Simulation summary

Compound, Symmetry, System, Method, Remark, Result
C-type (bixbyite) In2O3(111) without adsorbates, -, "Cl atom (bonded to 3 In of the surface) of reacted MoO2Cl2 (split into ClMoO2 (on In and O) and Cl (on In)), adsorbed at a surface density of 0.56 × 10¹⁴ per cm²", r2SCAN ΔSCF on r2SCAN+rVV10 geometries, not checked against measurements; other products may be lower, "ΔBE(Cl 2p3/2) vs. Cl bonded to Mo in MoO2Cl2(g) -2.23 eV; Cl 2p3/2 XPS shift due to initial-state effects, relative to Mo-bound Cl in MoO2Cl2 vapor -0.70 eV; screening contribution to the Cl 2p3/2 binding energy shift with respect to Cl bound to Mo in gaseous MoO2Cl2 -1.53 eV"
the gas-phase ion-pair formation e⁻ + Rh(NH2)(chd) → Rh(chd)⁺ + NH2⁻ + e⁻, -, "chd: 1,3-cyclohexadiene", PBE0-D3(BJ)//ωB97X-D3(BJ), not checked against measurements, thermochemical threshold at 0 K 8.73 eV
the gas-phase reaction [InBr3]2 → 2 InBr3, -, -, PBE0-D3(BJ), -, "Δ_dissH(298 K) 110.5 kJ mol⁻¹; reaction entropy ΔS_r (298 K, 1 bar) 172 J/(mol K)"
polar o-ZrO2 with 3.12% of the cations replaced by Sr and 1.56% of the O sites left vacant as compensation, -, "unstressed, a single quasi-random Zr31SrO63 supercell, uniform P reversal in which polar and spacer layers trade places", r2SCAN+rVV10, -, mean distance moved by the anions relative to the cations 0.534 Å; effective anion charge averaged over the switching path -1.97 e
P42/nmc Hf0.5Zr0.5O2 containing 6.25% uncompensated V_O per O site, -, "fully relaxed, single Hf16Zr16O60 SQS", DFT (PBEsol), not checked against measurements, shortest lattice parameter of the pseudocubic cell 5.044 Å; intermediate pseudo-cubic cell parameter 5.052 Å; length of the longest pseudocubic cell edge 5.147 Å
"Co(CH2CHCH2)(CO)* dissociation to Co(CO)* + CH2CHCH2* on Si-precovered CoSi(100) (Co/Si termination, 12.8 Si adatoms nm⁻²)", -, supercell area of 1.17 nm², rev-vdW-DF2, "this method missed its lab check on clean surfaces' barriers; the surface itself rearranges; the layer rearranges into a higher form than its reference, and a lower one may exist", "energy barrier for the surface reaction from the adsorbed initial state 0.96 eV; E_TS − E(separately adsorbed products) 1.70 eV; transition-state energy relative to that on the clean surface, both referenced to the gas phase 0.26 eV"
Si–O bond scission by the OH⁻ ion in water for the SiH3–OSiH3 cluster model of hydrogen silsesquioxane (HSQ), -, "3 extra explicit H2O, [etchant] = 1 M, associative pathway", B3LYP-D4/C-PCM, "this method missed its lab check; rough, as its top isn't a saddle", ΔG(lower → upper point) at T = 25 °C using the barrier-determining pair from ωB97M-V 36.2 kJ mol⁻¹
molybdenum phosphide, P-6m2, "self-supporting film (orientation (0001), thickness 0.8 nm), conduction along [1-100] at 300 K, ordered array of 5.5 oxygen adatoms per nm² on the upper face of 5 atomic layers ending in molybdenum on both sides", RPBE on rescaled r2SCAN geometries, not checked against measurements, ballistic conductance per unit width for a Fermi level shift of -0.2 eV 7.70 G₀/nm; ballistic conductance per unit width for a Fermi level shift of -0.1 eV 7.67 G₀/nm; ballistic conductance per unit width for a Fermi level shift of +0.1 eV 5.15 G₀/nm; ballistic conductance per unit width for a Fermi level shift of +0.2 eV 5.22 G₀/nm
amorphous In-Ga-Zn-O (In:Ga:Zn = 2:2:1), -, "Zn atom (neighbours O at 1.98, 1.99, 2.01, 2.06 and 2.27 Å; nearest metal Ga at 2.72 Å), pristine, quenched model 4", r2SCAN ΔSCF, not checked against measurements; a learned potential made the glass, Zn 2p core-level binding energy shift relative to the Zn average in the defect-free film -0.30 eV
Ga-Zn-O in the amorphous phase (Ga:Zn at. ratio 5:1), -, "O atom (bonded to 2 Ga and 1 Zn; 2.53 Å from the defect) at an O vacancy (charge 0; the missing O was bonded to 2 Ga and 1 Zn; nearest metals Ga at 1.6 Å, Ga at 1.8 Å, Zn at 2.5 Å, Ga at 3.0 Å and Ga at 3.3 Å)", r2SCAN meta-GGA, such values missed their lab check; a learned potential made the glass, electric quadrupole coupling constant C_Q of the O-17 nucleus 5.77 MHz; electric-field-gradient (EFG) asymmetry η 0.32
amorphous HfO2 with 6.7 OH per nm², -, "(cyclopentadienyl)tris(dimethylamido)hafnium adsorbed on a full inhibitor layer of 3-hexyne (bound by hexyne + H* → C6H11*; 2.5 per nm²), less one molecule per cell,, 1.19 nm² cell", r2SCAN+rVV10, one patch of a glass that a learned potential made, "minimum H(molecule)–O(surface) distance 2.16 Å; z(Hf, precursor) − z(top heavy atom, undisturbed layer) 0.2 Å; total Bader charge of the adsorbed molecule 0.02 e"
amorphous Si3N4 with 4.3 NH2 and 4.3 NH per nm², -, "Si atom (in C3H9Si; bonded to 3 C, and to N of the surface) of the adsorbed product of the step N-H* + SiMe3(NMe2) → N-SiMe3* + HNMe2, coverage 0.86 per nm²", PBEsol ΔSCF on r2SCAN+rVV10 geometries, "not checked against measurements; one small patch, and a learned potential made the glass; the surface is metastable, as it has a lower form; the product may have lower forms", Si 2p3/2 binding energy shift with respect to Si bound to one N and 3 C in gaseous (dimethylamino)trimethylsilane -1.40 eV
saddle point for the gas-phase MoO2I2 + CH3OH → MoO2(CH3O)I + HI protonolysis reaction, -, singlet PES, ωB97X-D3(BJ), -, length of the Mo-I bond being cleaved 3.17 Å; Mo-I Mayer bond order (breaking bond) 0.42; length of the H-O bond being cleaved 1.38 Å; H-O Mayer bond order (breaking bond) 0.23; forming Mo–O bond length 1.96 Å; Mayer bond index for the forming Mo-O bond 0.66
ferroelectric Pca21-phase Hf0.75Zr0.25O2 with uncompensated V_O (4.69% of O sites), -, "zero stress, single Hf24Zr8O61 SQS, single domain, axis 1 ∥ long axis, axis 3 ∥ P (fluorite reference)", r2SCAN meta-GGA, not checked against measurements, piezoelectric coefficient e33 -1.57 C/m2; piezoelectric coefficient e31 -1.52 C/m2; piezoelectric coefficient e32 -1.44 C/m2; piezoelectric coefficient e15 -0.22 C/m2; piezoelectric coefficient e24 0.63 C/m2
IGZO, P2/m, "Li_Zn–F_O pair, Ga and Zn ordered in rows, charge +2, spin 1, on the O site with 3 In and 1 Zn at a mean 2.12 Å, about C1 symmetry, nucleus: Zn with 4 O at 1.93 to 1.99 Å, 2.55 Å from the atom with the most spin", HSE06 hybrid DFT, the isotropic part lacks core polarization, smallest-magnitude principal value of the ⁶⁷Zn hyperfine tensor -7.11 MHz; ⁶⁷Zn principal hyperfine coupling constant (intermediate in magnitude) -9.74 MHz; largest-magnitude principal value of the ⁶⁷Zn hyperfine tensor -10.2 MHz
diamond-cubic germanium, -, "O_i–V_Ge pair, at the measured lattice, charge -1, spin 1/2, about Cs symmetry, nucleus: Ge with 4 Ge at 2.45 to 2.49 Å, 4.3 Å from the atom with the most spin", DD-PBE0 on HSE06 geometries, probably depends on the cell's size; sensitive to the k-mesh, spin density integrated over the atom's Voronoi cell 0.033 electrons
β-gallium(III) oxide, C2/m, "V_Ga–F_O pair, charge 0, spin 1, on the Ga site with 4 O at a mean 1.84 Å and the O site with 3 Ga at a mean 1.91 Å, about C1 symmetry, nucleus: F with 2 Ga at 1.95 to 1.97 Å, part of the defect, 6.33 Å from the atom with the most spin", DD-PBE0 on HSE06 geometries, -, ¹⁹F isotropic hyperfine interaction A_iso -0.08 MHz; b(¹⁹F) in A∥ = a + 2b 1.21 MHz; spin density integrated over the atom's Voronoi cell 0.001 electrons
antipolar orthorhombic (Pbca) ZrO2 with Gd on 6.25% of the cation sites and compensating vacancies on 1.56% of the O sites, -, "clamped to the polar phase's (001) plane at +3% biaxial strain, in its own lowest orientation, one quasi-random Zr30Gd2O63 cell", HSE06 on r2SCAN+rVV10 geometries, not checked against measurements, total energy difference with respect to the Pca2_1 ferroelectric film -9.6 meV per formula unit
"SiH3(NiPr2) adsorbed on Si(111), with one CH3 on each top Si atom", -, "coverage 0.87 per nm², intact", r2SCAN+rVV10, not checked against measurements, "energy of adsorption, negative when adsorption is favorable -0.42 eV"
Lu-substituted GaN in the rocksalt structure (Lu cation-site fraction 16.7%), -, "fully relaxed, single Ga40Lu8N48 SQS", r2SCAN meta-GGA, the same calculation in r2SCAN+rVV10 missed its lab check, total energy difference with respect to the wurtzite phase 689.7 meV per formula unit
tetragonal germania, -, point defect B_Ge, r2SCAN meta-GGA, -, number of unpaired electrons per defect of charge +3 0.0; number of unpaired electrons per defect of charge +2 1; number of unpaired electrons per defect of charge +1 0.0; number of unpaired electrons per defect of charge 0 1; number of unpaired electrons per defect of charge -1 0.0
gaseous RhCp(CNMe), -, name: (cyclopentadienyl)(methyl isocyanide)rhodium, ωB97M-V//ωB97X-D3(BJ), -, Rh 4d character of the excess-electron orbital in the relaxed anion 47 %; C 2p character of the excess-electron orbital in the relaxed anion 27 %; Rh 5s character of the excess-electron orbital in the relaxed anion 17 %; RMS radius of the excess-electron orbital in the relaxed anion 1.9 Å
a-Al2O3 with an OH site density of 7.2 sites/nm², -, "reaction O-[C4H12NSi]* + MoCp2H2 → O-MoH(C5H5)2* + [C4H12NSi]H (MoCp2H2 = bis(cyclopentadienyl)dihydridomolybdenum) at a full inhibitor layer of bis(dimethylamino)dimethylsilane (bound by SiMe2(NMe2)2 + H* → SiC4H12N* + C2H7N; 1.8 per nm²), less one molecule per cell,, surface cell area 1.11 nm²", r2SCAN+rVV10, "not checked against measurements; from a constrained structure, not a true saddle; one patch of a glass that a learned potential made; the slab has a lower form", transition-state energy relative to the separated reactants 2.10 eV; energy barrier with respect to the adsorbed state 3.22 eV
interstitial H near the interface of amorphous HfO2 on amorphous InGaZnO4, -, "1.9 Å into the amorphous InGaZnO4 from interface 1, bonded to 1 O at charge +1, bonded to 1 O at charge -1, Fermi level at the VBM of amorphous InGaZnO4, against H2 molecules", HISS, "one site in one model; the H stays a proton, with its electrons on the stack's own atoms; a charge may be bound only by the small cell; not checked against measurements", E_form(q = 0) 0.55 eV